Simulation summary

ωB97M-V//r2SCAN+rVV10 run on methylated amorphous SiO2 with 2.8 × 10¹⁴ Si-CH3/cm² and 1.4 × 10¹⁴ OH/cm² (SiOCH model), bis(tert-butylimido)bis(dimethylamido)molybdenum adsorbed, cell footprint 1.45 nm² (remark: not checked against measurements; one patch of a glass that a learned potential made; the slab may have a lower form) finished: energy of molecular adsorption, with negative values meaning bound = -1.11 eV
rev-vdW-DF2//r2SCAN+rVV10 run on W(110) (clean surface), bis(cyclopentadienyl)dimethylhafnium adsorbed on a full inhibitor layer of aniline (bound by aniline → C6H6N* + ½ H2; 2.0 per nm²), less one molecule per cell,, cell footprint 1.48 nm² (remark: not checked against measurements) finished: energy of molecular adsorption, with negative values meaning bound = -1.53 eV
rev-vdW-DF2//r2SCAN+rVV10 run on bare Ru(0001), (tert-butylimido)tris(dimethylamido)tantalum adsorbed on a full inhibitor layer of aniline (bound by aniline → C6H6N* + ½ H2; 1.9 per nm²), less one molecule per cell,, 1.57 nm² cell (remark: not checked against measurements) finished: energy of molecular adsorption, with negative values meaning bound = -2.26 eV
optB88-vdW//r2SCAN+rVV10 run on amorphous HfO2 with 6.7 OH per 100 Å² of surface, (cyclopentadienyl)tris(dimethylamido)hafnium adsorbed on a full inhibitor layer of HCOOH (bound by HCOOH + OH* → CHO2* + H2O; 6.7 per nm²), cell footprint 1.19 nm² (remark: not checked against measurements; one patch of a glass that a learned potential made) finished: energy of molecular adsorption, with negative values meaning bound = -1.26 eV
rev-vdW-DF2//r2SCAN+rVV10 run on amorphous Si3N4 with 4.3 NH2 and 4.3 NH per nm², carrying the product of N-H* + Ru(C6H6)(chd) → N-Ru(C6H6)(chd·H)*, H2 adsorbed, cell footprint 1.16 nm² (remark: not checked against measurements; one patch of a glass that a learned potential made; the precursor's own reaction is doubtful; the slab has a lower form) finished: energy of molecular adsorption, with negative values meaning bound = -0.14 eV